Calculated properties

Crystal; Method; Remark; hop barrier on the terrace at the top of the step [eV]; Barrier to adatom hopping along the ascending step edge, on the lower terrace side [eV]; Step-edge crossing barrier for a downward hop, referenced to the adatom at the upper edge [eV]; Ehrlich-Schwoebel (ES) barrier, hopping mechanism, as descent saddle minus terrace saddle [eV]; Activation energy for step descent via the exchange mechanism, starting at the upper edge [eV]; ES barrier for descent by exchange, E_saddle(step) − E_saddle(terrace) [eV]
Mo monomer at a close-packed step on W(110); RPBE; the same calculation in r2SCAN+rVV10 missed its lab check on barriers; 0.812; 0.737; 1.835; 1.459; 1.309; 0.932
a single Rh adatom at a B step (with a triangular microfacet), with Si in every second site of its edge, of Rh(111); RPBE; "the same calculation in r2SCAN+rVV10 missed its lab check on barriers; the added element's arrangement is assumed"; 0.162; 1.002; 0.270; -0.498; 0.345; -0.423
one adsorbed Cu atom at a B-type step (triangular, {111}-like step face) on Cu(111); PBEsol; the same calculation in r2SCAN+rVV10 missed its lab check on barriers; 0.058; 0.352; 0.540; 0.477; 0.218; 0.154
single Mo adatom at a close-packed step on Mo(110) with In in every other edge site; RPBE; "the same calculation in r2SCAN+rVV10 missed its lab check on barriers; the adatom is metastable, as it's lower once it enters or rearranges the surface; the added element's arrangement is assumed"; 0.563; 0.812; 2.000; 1.862; 0.675; 0.537